First-principles data

(01-15) Ti2CO surface (space group R3m), terminated by Ti over TiC / r2SCAN meta-GGA / WF 2.91 eV
Cu2SiSeS2 (space group Imm2), P on the Si site (P_Si) / r2SCAN with HSE06 band edges / zero-phonon energy for electron capture at a centre of charge +1 0.77 eV / reorganization energy for electron capture by the q = +1 defect 0.31 eV / average phonon energy ⟨ħω⟩ for electron trapping at a defect of charge +1 30 meV / HR factor S, lower limit (e⁻ capture, charge state +1) 10.3 / classical electron capture barrier ΔE_b (initial charge +1) 0.17 eV / E_em (radiative e⁻ capture, initial charge +1) 0.46 eV